Crystal; Space group; Case; Method; Remark; Surface energy σ [J/m^2]
TlScS2; R-3m; (0001) surface; r2SCAN+rVV10; may be polar; 0.93